| compound | space group | case | functional | remark | result |
|---|---|---|---|---|---|
| Pca2₁ HfO2 with an uncompensated oxygen-vacancy concentration of 1.56% of the O sublattice | - | epitaxially matched to polar-phase (111) at +2% in-plane biaxial strain, oriented to minimize its own energy, Hf32O63 cell | DFT (PBEsol) | not checked against measurements | relative energy with respect to the ferroelectric Pca2_1 film 0.0 meV per formula unit |
| (100) surface of HfF4 with one extra HfF4 unit | - | ligand transfer F* + SiCl2(CH3)2 → Cl* + SiFCl(CH3)2, which hands Cl to the added Hf atom (originally bonded to 6 F), 1.52 nm² surface cell | r2SCAN+rVV10 | - | zero-point energy contribution to the activation energy from the adsorbed state 0.00 eV; ZPE correction to the transition-state energy (vs. separated reactants) 0.04 eV; zero-point correction to the adsorption energy before reaction 0.03 eV; zero-point energy correction to the reaction energy, from separated reactants to separated products 0.01 eV |
| AlSb | F-43m | Cu on Al's site, charge -2, no free-carrier scattering, 1e20 defects/cm³ | HSE06 (partly with r2SCAN force constants) + T-matrix and Boltzmann transport | the same calculation in r2SCAN missed its lab check on dopants that give free carriers; the defect's scattering is probably a little low | mean phonon scattering rate at 0.5 THz due solely to defect-induced IFC changes 0.018 ns⁻¹; mean phonon scattering rate at 1 THz due solely to defect-induced IFC changes 0.37 ns⁻¹; mean phonon scattering rate at 1.5 THz due solely to defect-induced IFC changes 4.3 ns⁻¹; mean phonon scattering rate at 2 THz due solely to defect-induced IFC changes 25 ns⁻¹; mean phonon scattering rate at 3 THz due solely to defect-induced IFC changes 32 ns⁻¹ |
| Si–N bond rupture upon H3PO4 attack on the silicon nitride model compound Si(NH2)3-NHSi(NH2)3 in aqueous media | - | explicit solvation by 3 further H2O, 1 mol dm⁻³ etchant, by an associative mechanism | PBE0-D3(BJ)/SMD//B3LYP-D4 | this method missed its lab check; the change with temperature is unreliable; probably overstates the barrier, as another protonated group would leave first; ωB97M-V's Si-N barriers are far below those from measured etch rates | log10(k_Eyring/s⁻¹) per bond at 80 °C with 1 mol/L etchant 8.8; log10(k_Eyring/s⁻¹) per bond at 160 °C with 1 mol/L etchant 9.5 |
| gaseous tetrachlorooxomolybdenum (MoOCl4) | - | O atom (bonded to Mo), isolated, in vacuum | r2SCAN+rVV10 | - | oxygen–molybdenum bond length 1.65 Å |
| zinc blende AlN with Mg on 12.5% of the cation sites and Zr on 12.5% of the cation sites | - | stress-free, one quasi-random Al36Mg6Zr6N48 cell | HSE06 on r2SCAN+rVV10 geometries | not checked against measurements | energy difference from the wurtzite phase, E − E_wurtzite 60.9 meV per formula unit |
| gas-phase reaction BMe2(SiCl3) → BMe2 + SiCl3 | - | - | r2SCAN-D4//PBE0-D3(BJ) | not checked against measurements | bond dissociation enthalpy at 298 K 340.9 kJ/mol |
| product complex of the gas-phase protolysis Cu(dmap)2 + HCl → Cu(dmap)Cl + Hdmap | - | doublet; Hdmap: 1-dimethylamino-2-propanol, dmap: 1-dimethylamino-2-propoxide | ωB97M-V//ωB97X-D3(BJ) | not checked against measurements | 298 K enthalpy referenced to the isolated reactants -120.7 kJ/mol |